DFT results

wurtzite ZnO with Na on 25% of the cation sites and Ga on 25% of the cation sites, stress-free, one quasi-random Zn24Na12Ga12O48 cell, single domain | r²SCAN (remark: not checked against measurements; the gap is narrow, which makes responses unsure) | stress-form piezoelectric constant (e33): 1.19 C/m2 | stress-form piezoelectric constant (e31): -0.49 C/m2 | stress-form piezoelectric constant (e15): -0.40 C/m2 | piezoelectric stress constant e31,f of a clamped thin film: -1.12 C/m2
4H phase of CaHfO3, at zero stress | r²SCAN+rVV10 (remark: not checked against measurements; the 4H hexagonal cell's phonons weren't tested) | total energy referenced to the perovskite polymorph: 635.7 meV per formula unit